DFT results

crystal & case & theory & remark & result \\
\hline
gas-phase reaction [Mg(OtBu)2]2 → 2 Mg(OtBu)2 & - & a collision-limit estimate on PBE0-D3(BJ) & not checked against measurements & log10 k$_{∞}$ (s⁻¹), upper bound, 200 °C -13.8; log10 k$_{∞}$ (s⁻¹), upper bound, 300 °C -7.9; log10 k$_{∞}$ (s⁻¹), upper bound, 400 °C -3.8 \\
gas-phase reaction ZnBr2 → ZnBr + Br & - & a collision-limit estimate on ωB97M-V//PBE0-D3(BJ) & not checked against measurements & log10 k$_{∞}$ (s⁻¹), upper bound, 200 °C -23.4; log10 k$_{∞}$ (s⁻¹), upper bound, 300 °C -16.4; log10 k$_{∞}$ (s⁻¹), upper bound, 400 °C -11.4 \\
gas-phase reaction AsMe2(iPr) → AsMe2 + iPr & - & a collision-limit estimate on PBE0-D3(BJ) & not checked against measurements & log10 k$_{∞}$ (s⁻¹), upper bound, 200 °C -6.3; log10 k$_{∞}$ (s⁻¹), upper bound, 300 °C -1.7; log10 k$_{∞}$ (s⁻¹), upper bound, 400 °C 1.4 \\
the gas-phase reaction WO(OH)4 → WO(OH)3 + OH & - & a collision-limit estimate on CCSD(T)//PBE0-D3(BJ) & not checked against measurements & log10 k$_{∞}$ (s⁻¹), upper bound, 200 °C -25.0; log10 k$_{∞}$ (s⁻¹), upper bound, 300 °C -17.4; log10 k$_{∞}$ (s⁻¹), upper bound, 400 °C -12.1 \\
gas-phase reaction WBr → W + Br & - & a collision-limit estimate on ωB97M-V//PBE0-D3(BJ) & not checked against measurements; a ground state's spin is unsure & log10 k$_{∞}$ (s⁻¹), upper bound, 200 °C -23.5; log10 k$_{∞}$ (s⁻¹), upper bound, 300 °C -16.9; log10 k$_{∞}$ (s⁻¹), upper bound, 400 °C -12.3 \\
the gas-phase reaction BiF3 → BiF2 + F & - & a collision-limit estimate on ωB97M-V//PBE0-D3(BJ) & not checked against measurements & log10 k$_{∞}$ (s⁻¹), upper bound, 200 °C -29.8; log10 k$_{∞}$ (s⁻¹), upper bound, 300 °C -21.6; log10 k$_{∞}$ (s⁻¹), upper bound, 400 °C -15.9 \\
gas-phase reaction LaCp3(CO) → LaCp3 + CO & - & a collision-limit estimate on PBE0-D3(BJ) & not checked against measurements; at the collision or kT/h limit & log10 k$_{∞}$ (s⁻¹), upper bound, 300 °C 13.1 \\
the gas-phase reaction Zr(nPr)(OMe)3 → Zr(OMe)3 + nPr & - & a collision-limit estimate on ωB97M-V//PBE0-D3(BJ) & not checked against measurements & log10 k$_{∞}$ (s⁻¹), upper bound, 200 °C -10.6; log10 k$_{∞}$ (s⁻¹), upper bound, 300 °C -5.2; log10 k$_{∞}$ (s⁻¹), upper bound, 400 °C -1.4 \\
gas-phase reaction WF2 → WF + F & - & a collision-limit estimate on r²SCAN-D4//PBE0-D3(BJ) & not checked against measurements; spin-orbit coupling is treated only roughly; a ground state's spin is unsure & log10 k$_{∞}$ (s⁻¹), upper bound, 200 °C -43.8; log10 k$_{∞}$ (s⁻¹), upper bound, 300 °C -33.1; log10 k$_{∞}$ (s⁻¹), upper bound, 400 °C -25.5 \\
the gas-phase reaction [GaFCl2]2 → 2 GaFCl2 & - & a collision-limit estimate on PBE0-D3(BJ) & not checked against measurements & log10 k$_{∞}$ (s⁻¹), upper bound, 200 °C 3.0; log10 k$_{∞}$ (s⁻¹), upper bound, 300 °C 5.9; log10 k$_{∞}$ (s⁻¹), upper bound, 400 °C 8.0 \\
gas-phase reaction GeH3Me → GeH2Me + H & - & a collision-limit estimate on ωB97M-V//PBE0-D3(BJ) & not checked against measurements & log10 k$_{∞}$ (s⁻¹), upper bound, 200 °C -21.6; log10 k$_{∞}$ (s⁻¹), upper bound, 300 °C -14.8; log10 k$_{∞}$ (s⁻¹), upper bound, 400 °C -10.0 \\
gas-phase reaction AlH2(CF3) → AlH2 + CF3 & - & a collision-limit estimate on ωB97M(2)//PBE0-D3(BJ) & not checked against measurements & log10 k$_{∞}$ (s⁻¹), upper bound, 200 °C -19.7; log10 k$_{∞}$ (s⁻¹), upper bound, 300 °C -13.3; log10 k$_{∞}$ (s⁻¹), upper bound, 400 °C -8.7 \\
the gas-phase reaction CoCp(cod) → Co(cod) + Cp & cod: 1,5-cyclooctadiene & a collision-limit estimate on ωB97M-V//PBE0-D3(BJ) & not checked against measurements; unsure, as CCSD(T) disagrees; spin-contaminated & log10 k$_{∞}$ (s⁻¹), upper bound, 200 °C -21.3; log10 k$_{∞}$ (s⁻¹), upper bound, 300 °C -14.0; log10 k$_{∞}$ (s⁻¹), upper bound, 400 °C -8.8 \\
gas-phase reaction MoF5(OMe) → MoF5 + OMe & - & a collision-limit estimate on PBE0-D3(BJ) & not checked against measurements & log10 k$_{∞}$ (s⁻¹), upper bound, 200 °C -8.1; log10 k$_{∞}$ (s⁻¹), upper bound, 300 °C -3.4; log10 k$_{∞}$ (s⁻¹), upper bound, 400 °C 0.0 \\
gas-phase reaction [AlH2(OtBu)]2 → 2 AlH2(OtBu) & - & a collision-limit estimate on ωB97M(2)//PBE0-D3(BJ) & not checked against measurements & log10 k$_{∞}$ (s⁻¹), upper bound, 200 °C -7.2; log10 k$_{∞}$ (s⁻¹), upper bound, 300 °C -2.3; log10 k$_{∞}$ (s⁻¹), upper bound, 400 °C 1.2 \\
the gas-phase reaction AsCl2(NHMe) → AsCl2 + NHMe & - & a collision-limit estimate on ωB97M(2)//PBE0-D3(BJ) & not checked against measurements & log10 k$_{∞}$ (s⁻¹), upper bound, 200 °C -12.0; log10 k$_{∞}$ (s⁻¹), upper bound, 300 °C -6.6; log10 k$_{∞}$ (s⁻¹), upper bound, 400 °C -2.8 \\
gas-phase reaction ScCp2(OMe) → ScCp2 + OMe & - & a collision-limit estimate on PBE0-D3(BJ) & not checked against measurements & log10 k$_{∞}$ (s⁻¹), upper bound, 200 °C -26.6; log10 k$_{∞}$ (s⁻¹), upper bound, 300 °C -18.7; log10 k$_{∞}$ (s⁻¹), upper bound, 400 °C -13.1 \\
gas-phase reaction PMe2(OEt) → PMe2 + OEt & - & a collision-limit estimate on PBE0-D3(BJ) & not checked against measurements & log10 k$_{∞}$ (s⁻¹), upper bound, 200 °C -16.5; log10 k$_{∞}$ (s⁻¹), upper bound, 300 °C -10.1; log10 k$_{∞}$ (s⁻¹), upper bound, 400 °C -5.7 \\
the gas-phase reaction YCp2(OSiMe3) → YCp2 + OSiMe3 & - & a collision-limit estimate on ωB97M(2)//PBE0-D3(BJ) & not checked against measurements & log10 k$_{∞}$ (s⁻¹), upper bound, 200 °C -42.2; log10 k$_{∞}$ (s⁻¹), upper bound, 300 °C -31.4; log10 k$_{∞}$ (s⁻¹), upper bound, 400 °C -23.8 \\
gas-phase reaction BH3(NH3) → BH3 + NH3 & - & a collision-limit estimate on r²SCAN-D4//PBE0-D3(BJ) & not checked against measurements & log10 k$_{∞}$ (s⁻¹), upper bound, 200 °C 3.5; log10 k$_{∞}$ (s⁻¹), upper bound, 300 °C 6.0; log10 k$_{∞}$ (s⁻¹), upper bound, 400 °C 7.7 \\
gas-phase reaction SiMe3(tBu) → SiMe3 + tBu & - & a collision-limit estimate on ωB97M-V//PBE0-D3(BJ) & not checked against measurements & log10 k$_{∞}$ (s⁻¹), upper bound, 200 °C -18.3; log10 k$_{∞}$ (s⁻¹), upper bound, 300 °C -11.5; log10 k$_{∞}$ (s⁻¹), upper bound, 400 °C -6.8 \\
gas-phase reaction YF2 → YF + F & - & a collision-limit estimate on ωB97M(2)//PBE0-D3(BJ) & not checked against measurements & log10 k$_{∞}$ (s⁻¹), upper bound, 200 °C -51.6; log10 k$_{∞}$ (s⁻¹), upper bound, 300 °C -39.9; log10 k$_{∞}$ (s⁻¹), upper bound, 400 °C -31.7 \\
gas-phase reaction Sb(NMe2)3 → Sb(NMe2)2 + NMe2 & - & a collision-limit estimate on r²SCAN-D4//PBE0-D3(BJ) & not checked against measurements & log10 k$_{∞}$ (s⁻¹), upper bound, 200 °C -2.2; log10 k$_{∞}$ (s⁻¹), upper bound, 300 °C 1.7; log10 k$_{∞}$ (s⁻¹), upper bound, 400 °C 4.4 \\
gas-phase reaction RuCpH(CO)2 → RuCp(CO)2 + H & - & a collision-limit estimate on PBE0-D3(BJ) & not checked against measurements & log10 k$_{∞}$ (s⁻¹), upper bound, 200 °C -16.6; log10 k$_{∞}$ (s⁻¹), upper bound, 300 °C -10.8; log10 k$_{∞}$ (s⁻¹), upper bound, 400 °C -6.7 \\